La3Au3Bi2SbH3 [R3]
functional: hybrid DFT (HSE06)
a-axis length: 8.001 Å
c-axis length: 14.03 Å
density ρ: 9.929 g/cm³
mean distance to the closest neighbouring atom: 2.220 Å
mean separation ⟨d⟩ between bismuth and its 3 closest neighbors: 2.850 Å

HfTiCu [I4mm]
functional: DFT (r2SCAN)
a-axis length: 3.057 Å
c-axis length: 10.82 Å
density ρ: 9.524 g/cm³
mean distance to the closest neighbouring atom: 2.725 Å
shortest bond length from Ti to its first coordination sphere: 2.655 Å
distance from titanium to the furthest atom in its first coordination sphere: 3.421 Å

Pb4O2SBr2 [C2/m]
functional: DFT (r2SCAN)
a-axis length: 15.88 Å
b lattice parameter: 4.035 Å
c-axis length: 7.705 Å
density ρ: 7.452 g/cm³
mean distance to the closest neighbouring atom: 2.546 Å
lattice angle β of the conventional cell: 108.2 deg

tantalum selenide Ta3Se2 [I4/mmm]
functional: r²SCAN+rVV10
a-axis length: 3.373 Å
c-axis length: 16.93 Å
density ρ: 12.08 g/cm³
mean distance to the closest neighbouring atom: 2.715 Å
mean separation ⟨d⟩ between tantalum and its 10 closest neighbors: 2.858 Å

lead tin selenide PbSnSe2 [Pmmn]
functional: DFT (r2SCAN)
a-axis length: 4.306 Å
b lattice parameter: 6.120 Å
c-axis length: 8.625 Å
density ρ: 7.070 g/cm³
mean distance to the closest neighbouring atom: 3.018 Å

gallium aluminum antimonide GaAlSb2 [P3m1], under uniaxial strain of +2% in the [0001] direction
functional: hybrid DFT (HSE06)
a-axis length: 4.326 Å
c-axis length: 7.289 Å
density ρ: 4.781 g/cm³
mean distance to the closest neighbouring atom: 2.668 Å
shortest bond length from Al to its first coordination sphere: 2.669 Å
distance from aluminum to the furthest atom in its first coordination sphere: 2.716 Å

AlAsGa3N3 [P3m1]
functional: DFT (r2SCAN)
a-axis length: 3.351 Å
c-axis length: 11.24 Å
density ρ: 5.362 g/cm³
mean distance to the closest neighbouring atom: 1.987 Å

Mg-Ti-Zn compound Mg2TiZn6 [P6/mmm]
functional: DFT (r2SCAN)
a-axis length: 7.529 Å
c-axis length: 2.883 Å
density ρ: 5.733 g/cm³
mean distance to the closest neighbouring atom: 2.615 Å